First-principles data

loss of one H atom from adsorbed SiHF to the Co/Si-terminated CoSi$_{2}$(110) surface, leaving SiF* and H* / rev-vdW-DF2 / Si–H distance in the transition state, breaking bond: 2.30 Å / ν$_{imag}$ of the transition state (magnitude, slab frozen): 373 cm-1 / net Bader charge on the adsorbate in the activated complex: 0.05 e / zero-point energy correction to the forward activation energy: -0.06 eV